First-principles data

At the r2SCAN+rVV10 level, a shorted capacitor of polar (Pca21) Hf0.5Zr0.5O2 (001) between Ti-ended TiN(111) electrodes (8 cation planes thick, ordered alloy, rock-salt TiN strained to fit the film, abrupt single-domain model, polarization counted from cubic fluorite, polarized from bottom to top, with one added O atom between cation planes 7 and 8 from the bottom, one per 79 Å², neutral cell, planes counted from the interface that the polarization points away from) (remark: not checked against measurements; the added atom left the layer that it was put in; the film became distorted at an interface) shows a mean Bader charge per cation in cation plane 7 of 2.64 e and a mean Bader charge per cation in cation plane 8 of 1.98 e.
According to HSE06 ΔSCF on r2SCAN+rVV10 geometries, an N atom (in C6H17HfN2S; bonded to 2 C and Hf; one of 2 alike) of the adsorbed product of the step O-Hf(NEtMe)3* + H2S → O-Hf(NEtMe)2(SH)* + HNEtMe (earlier: Hf(NEtMe)4 binds at O-H and loses NEtMe as HNEtMe) on α-cristobalite SiO2(101) surface with 4.9 single silanol groups per nm² (coverage 0.61 per nm²) (remark: its lab check passed, but had no case like this; the product may have lower forms) has an EB(N 1s) (adsorbate-free surface E_vac = 0, calibrated to one experimental line) of 402.80 eV.
According to rev-vdW-DF2, Mg in place of one Ti atom 5.1 Å below the Si/Ti-terminated Ti5Si3(0001) surface has a height of Mg relative to the top atomic plane of the clean surface of -5.09 Å, an off-site relaxation distance of magnesium of 0.10 Å, a closest magnesium–silicon contact distance of 2.61 Å, a closest magnesium–titanium contact distance of 3.11 Å, a Bader effective charge of Mg of 1.43 e and a max. host atom displacement of 0.17 Å.
At the PBE0-D3(BJ) on r2SCAN+rVV10 geometries level, the reaction Al-N + HCl → Al-Cl + H-N of one molecule with one Al-N bond in Al3O3N in non-crystalline form (at one 1.97 Å bond picked as typical, with the attacked Al bonded to 3 O and 2 N, and the leaving N to 4 Al at angles of 88°, 98° and 124° to the bond) (remark: the same calculation in r2SCAN+rVV10 missed its lab check on reaction energies; a learned potential made the glass; other bonds change too; the search is unsure in glasses with a metal; the molecule falls apart with no barrier) shows a ΔE_rxn (vs. free molecule + empty glass, negative = favourable) of 1.74 eV.
According to optB88-vdW//rev-vdW-DF2, the reaction Pt(CH2CHCH2)2* → Pt(CH2CHCH2)* + CH2CHCH2* on Si-terminated PtSi(011) (axes b < a < c) precovered with 15.8 Si per nm² (1.58 nm² cell) (remark: the same calculation in rev-vdW-DF2 missed its lab check on clean surfaces' barriers; the barrier may be far too high, as the path may not begin at the reactant's lowest pose; the surface itself rearranges; the search may have missed a lower arrangement of the layer) has a transition-state energy relative to the gas-phase reactant of -2.46 eV.
At the B3LYP-D4/C-PCM level, the second transition state in the aqueous oxidation of the Si-Si bond of SiH(OH)-Si on an edge of a ten-atom cage cut from silicon and capped with H, as on a (100) face (a cluster model of silicon) by H2O2 with NH3 (3 further explicit waters, etchant at 1 mol/L, its parts already together, multistep oxidation; at this point: Si-O forms, Si-Si breaks, O-O breaks and H transfer) shows a d(Si–Si) for the bond to the leaving group of 2.499 Å and an absolute value of the imaginary frequency of 285 cm⁻¹.
According to r2SCAN+rVV10 on rev-vdW-DF2 geometries, an ordered monolayer of the phosphonic acid C12H27O3P (R-PO(OH)2 → RPO3H* + ½ H2, R = dodecyl) on clean Pt(111) single-crystal surface (3.75 molecules per nm², 1 per cell) (remark: not checked against measurements) has a monolayer formation energy per molecule from the uncoated substrate and the vapor (negative values favorable) of -2.00 eV and a work function of the unfunctionalized surface of 5.84 eV.
According to r2SCAN on HSE06 geometries, Li on Al's site next to a vacancy of N in wurtzite AlN (P63mc) (charge +2, spin 1/2, about Cs symmetry, nucleus: Al with 4 N at 1.86 to 1.90 Å, 1.9 Å from the atom with the most spin, mean of 2 alike) (remark: the isotropic part lacks core polarization) has a ²⁷Al isotropic hyperfine coupling constant of -23.8 MHz and an axial part b of the aluminum-27 hyperfine interaction (A∥ = A_iso + 2b) of 0.72 MHz.
At the harmonic transition-state theory on r2SCAN+rVV10//rev-vdW-DF2 level, Al(CH3CH(CH2)CH3)2(Cp)* → Al(CH3CH(CH2)CH3)2* + (Cp)* on the Al/Rh-terminated RhAl(110) surface (remark: the same calculation in rev-vdW-DF2 missed its lab check on barriers; an adsorbate's ring lies on the surface, and has nearly left its metal; no saddle was found on the path) shows a log10 of the forward rate constant in s⁻¹ at 200 °C of 12.9, a log10 of the forward rate constant in s⁻¹ at 300 °C of 13.0 and a log10 of the forward rate constant in s⁻¹ at 400 °C of 13.0.
At the LAK on r2SCAN geometries level, a Ga atom (bonded to 4 O; 2.65 Å from the defect) at interstitial H (charge -1; as H on metal; nearest metals Zn at 1.6 Å, Ga at 1.9 Å, Ga at 2.7 Å, Zn at 2.7 Å and Zn at 3.6 Å) in a-InGaZnO (In:Ga:Zn = 1:3:2) (remark: such values missed their lab check; a learned potential made the glass; usually not the lowest form at this charge) shows a C_Q (e²qQ/h) of ⁷¹Ga of 15.9 MHz.
According to harmonic transition-state theory on optB88-vdW//rev-vdW-DF2, Hf(NH3)I3(a) → HfI3(a) + NH3(a), HfN(100), Hf/N termination (remark: the same calculation in rev-vdW-DF2 missed its lab check on barriers) has a log10 of the forward rate constant in s⁻¹ at 200 °C of 6.6, a log10 of the forward rate constant in s⁻¹ at 300 °C of 7.7 and a log10 of the forward rate constant in s⁻¹ at 400 °C of 8.5.
According to PBEsol ΔSCF on r2SCAN+rVV10 geometries, an F atom (bonded to C; 2.3 Å above the adsorbate-free surface's top heavy atom; one of 3 alike) of intact adsorbed hexafluoroacetylacetone (enol) on pristine GaAs (110) facet (coverage 0.74 per nm²) (remark: its lab check passed, but had no case like this) has an EB(F 1s) (adsorbate-free surface E_vac = 0, calibrated to one experimental line) of 692.58 eV.
At the HSE06 level, a near-interface Ge DB (three Ge back bonds) with extra F in SiO2/Ge(001) (1.0 Å into the Ge from interface 2) (remark: one site in one model; the site was built around H, so may be tight; a lower structure may be missing; not checked against measurements) shows an Eb(F) at constant q = 0 (vs. free F atom, Eb > 0 means bound) of 4.38 eV, a binding energy referenced to a single F atom in vacuum (p-type limit with EF at the Ge VBM, positive for exothermic binding) of 4.30 eV, a binding energy Eb with respect to a free F atom (EF at Ge mid-gap, Eb > 0 if bound) of 3.97 eV and an energy required to remove F as a free atom with EF at the bottom of the Ge conduction band of 3.64 eV.
At the HSE06 on r2SCAN geometries level, an O atom (bonded to 3 In and 1 Zn; 3.04 Å from the defect) at an O vacancy holding one H (charge +1; as H on metal; the missing O was bonded to 4 In and 1 Zn; nearest metals Zn at 2.1 Å, In at 2.3 Å, In at 2.3 Å, In at 2.5 Å and In at 2.7 Å) in amorphous indium-zinc oxide (2:1 In:Zn) (remark: such values missed their lab check; a learned potential made the glass; the sign means little, as η is near 1) shows a ¹⁷O NMR quadrupolar coupling parameter C_Q of -0.74 MHz.
At the r2SCAN level, Ru interstitial at the interstitial-type Frank partial dislocation in silicon (Si) (Fd-3m, #227) (Burgers vector 1/3⟨111⟩, line along ⟨110⟩, fault plane (111), core structure: 5/7 ring, with every atom fourfold, one defect per 15.4 Å of line) (remark: not checked against measurements) shows a Fermi level above the bulk VBM at which the defect in the bulk changes between charge states 0 and -1 of 0.77 eV.
According to HSE06, Re at the Ga position (Re_{Ga}) in alpha-gallium nitride (charge +3, spin 1/2, about Cs symmetry, nucleus: Ga with 4 N at 1.91 to 2.08 Å, 3.25 Å from the atom with the most spin, mean of 2 alike) (remark: the isotropic part lacks core polarization) has a ⁶⁹Ga A-tensor eigenvalue of least magnitude of 54.0 MHz, a ⁶⁹Ga principal hyperfine coupling constant (second largest in magnitude) of 54.3 MHz and a principal value of A(⁶⁹Ga) with the greatest magnitude of 71.8 MHz.
At the r2SCAN level, an O atom (bonded to 1 In, 2 Ga and 1 Zn; 2.67 Å from the defect) at an O vacancy (charge 0; the missing O was bonded to 1 In, 1 Ga and 2 Zn; nearest metals Ga at 1.5 Å, Zn at 1.7 Å, Zn at 2.1 Å, In at 2.4 Å and Zn at 3.4 Å) in a-InGaZnO (In:Ga:Zn = 4:2:3) (remark: not checked against measurements; a learned potential made the glass; with the core hole its sign may differ) shows an initial-state O 1s binding energy relative to the average for oxygen in the defect-free film of 0.10 eV and an O 1s binding energy shift without final-state effects, relative to the same atom in the absence of the defect of 0.09 eV.
According to HSE06 ΔSCF on r2SCAN+rVV10 geometries, an O atom (in C12H9Co2O6; bonded to C, and to Si of the surface; O-C 1.23 Å, O-surface Si 1.74 Å) of reacted dicobalt hexacarbonyl tert-butylacetylene (split into C12H9Co2O6 (on N and Si) and H (on N)) on clean β-Si3N4(0001) surface (coverage 0.67 per nm²) (remark: not checked against measurements; the surface is metastable, as it has a lower form; other products may be lower) has a core-level O 1s binding-energy shift (relative to O bonded to C in gaseous CCTBA) of -0.49 eV.
According to r2SCAN, an O vacancy near the interface of HfSiO4 on Si(001) (0.8 Å into the amorphous HfSiO4 from interface 1, the upper (001) face of Si against HfSiO4, at a site bonded to 2 Si) (remark: one site in one model; a nearby site is lower; a lower state of another sort isn't counted; a lower structure may be missing; the same calculation in HSE06 missed its lab check) has an effective electron correlation energy, U_eff, of the defect in charge state +1 of -0.67 eV.
At the RPBE on rescaled r2SCAN geometries level, a suspended (110)-oriented film, 4.94 nm in thickness, of tungsten (W) (Im-3m, #229) (22 atomic layers) (remark: this method missed its lab check on elements' work functions) shows a Φ of 4.66 eV.
According to rev-vdW-DF2 on r2SCAN+rVV10 geometries, the reaction Zn-O + H2 → Zn-H + H-O of one molecule with one Zn-O bond in Zn2SiO4 in non-crystalline form (at one 1.94 Å bond picked as typical, with the attacked Zn bonded to 4 O, and the leaving O to 1 Si and 2 Zn at angles of 101° and 134° to the bond) (remark: not checked against measurements; a learned potential made the glass; the search is unsure in glasses with a metal) has a reactant complex energy with respect to the isolated molecule and the empty glass of 0.55 eV.
At the LAK on r2SCAN geometries level, an O atom (neighbours Zn at 1.95 Å (which has 4 O), Zn at 1.96 Å (4 O), Zn at 2.17 Å (5 O), In at 2.18 Å (6 O); 3.18 Å from the defect) at an O vacancy holding one H (charge +1; as H on metal; the missing O was bonded to 4 Zn; nearest metals Zn at 1.9 Å, Zn at 2.0 Å, Zn at 2.1 Å, Zn at 3.1 Å and Zn at 3.1 Å) in amorphous indium-zinc oxide (1:5 In:Zn) (remark: such values missed their lab check; a learned potential made the glass) shows a ¹⁷O NMR quadrupolar coupling parameter C_Q of 5.19 MHz and an electric-field-gradient (EFG) asymmetry η of 0.32.
According to r2SCAN + Kubo-Greenwood on PBEsol geometries, structurally amorphous Ti48Si12O40 (melt-quenched, atoms at rest) (remark: this method missed its lab check on glasses; the true value may be far higher, owing to localization; a learned potential made the glass) has a residual resistivity of 334 μΩ-cm.
At the HSE06 level, the Cl-Si pair (Cl_{C}–Si_{C}) in 4H-silicon carbide (P63mc, #186) (4H polytype, charge +2, spin 1/2, on the hexagonal site of C and the quasi-cubic site of C, about Cs symmetry, nucleus: Si with 4 Si at 2.13 to 2.17 Å, part of the defect, 3.41 Å from the atom with the most spin) shows a local spin population from Voronoi analysis of 0.000 electrons.
At the PBEsol level, perovskite SrTiO3 with 3 Nd for Sr and 3 Al for Ti in 8 formula units (one quasi-random cell, stress-free, space group P1, pseudocubic axes a ≤ b ≤ c) (remark: the same calculation in r2SCAN+rVV10 missed its lab check; the cell is polar, so this may be a frozen ferroelectric's response; omits the quantum motion that keeps real SrTiO3 non-polar) shows a frequency of the a-polarised soft phonon of 81 cm⁻¹, a soft TO mode frequency for E ∥ b of 52 cm⁻¹, a soft-mode frequency along the c axis of 162 cm⁻¹, a Δε_soft/ε_ion along a of 0.15, a soft-mode share of the b-axis lattice permittivity of 0.16 and a soft-mode fraction of the ionic dielectric constant along c of 0.11.
At the r2SCAN+rVV10 level, one N2 molecule in amorphous HfAl2O5 (at one cell's lowest site, centred 0.98 Å from the nearest atom of the undisturbed glass, closest contact N to Hf 2.36 Å, at rest) (remark: a learned potential made the glass; bonds of the glass change; for the intact gas, which may also react with the glass) shows a net molecular charge (Bader) of -0.10 e, a molecular bond length d of 1.113 Å, a largest atomic displacement u_max (glass atoms only) of 2.83 Å, a deformation energy of the glass of 0.70 eV and a residual deformation energy of the host after guest removal of 0.43 eV.
At the ωB97M-V//r2SCAN+rVV10 level, the reaction Zr* + 4 F* + Ga(NMe2)3(g) → Zr vacancy + ZrF3(NMe2)(g) + GaF(NMe2)2(g) at a top Zr atom (originally bonded to 6 F; already out on the surface, 6.4 Å from its lattice site) on ZrO2(-111) (monoclinic, fluorinated surface, 18.0 F/nm²) (in a rebuilt form of the surface, 1.33 nm² cell) (remark: r2SCAN+rVV10 missed its lab check on which materials etch; the surface has many rebuilt forms, and lower ones may exist; the surface is metastable, as it has a lower form) shows an overall reaction energy, normalised to the number of atoms removed of 2.98 eV.
According to r2SCAN, vacancy-mediated Li diffusion in hafnium (Hf) (P63/mmc, #194) (on Hf's site, paired with a vacancy of Hf) (remark: this method missed its lab check on differences between solutes) has a Q with thermal equilibrium vacancies of 3.43 eV and an activation energy of diffusion at a fixed vacancy concentration of 0.91 eV.
According to binary-encounter-Bethe (BEB) theory on G0W0 levels//ωB97X-D3(BJ), gaseous RuF2(CO)4 (name: tetracarbonyldifluororuthenium) (remark: not checked against measurements) has a maximum total ionisation cross section by electron impact of 19.3 Å² and an electron kinetic energy at the ionisation cross-section peak (E_peak) of 98 eV.
According to HSE06, S at a substitutional site (S_{C}) in cubic diamond (carbon) (charge -1, spin 1/2, about C2v symmetry, nucleus: C with 3 C at 1.52 to 1.53 Å and 1 S at 1.79 Å, 1.79 Å from the atom with the most spin, mean of 2 alike) (remark: probably depends on the cell's size) has an isotropic ¹³C hyperfine coupling constant of 165 MHz, a dipolar ¹³C hyperfine coupling constant T (A∥ = a_iso + 2T) of 7.89 MHz, a local spin population from Voronoi analysis of 0.088 electrons, a local s-channel spin population (PAW-sphere projection) of 0.021 electrons and a site-projected net spin of p character (PAW sphere) of 0.043 electrons.
At the LAK on r2SCAN geometries level, an O atom (bonded to 3 In and 1 Ga; 3.00 Å from the defect) at an O vacancy (charge +2; the missing O was bonded to 4 In; nearest metals In at 2.5 Å, In at 2.6 Å, In at 2.7 Å, In at 2.8 Å and Ga at 2.9 Å) in amorphous indium-gallium oxide (3:1 In:Ga) (remark: such values missed their lab check; a learned potential made the glass) shows a ¹⁷O NMR quadrupolar coupling parameter C_Q of 1.39 MHz.
According to LAK on r2SCAN geometries, GaP (F-43m) with Ge on 3.12% of the P sites (7.7×10²⁰ cm⁻³) (periodic array of neutral dopants, at the undoped r2SCAN lattice, no spin-orbit coupling) (remark: not checked against measurements) has a penetration of the Fermi level into the valence band of 0.174 eV and a conduction band minimum relative to the Fermi level of 2.245 eV.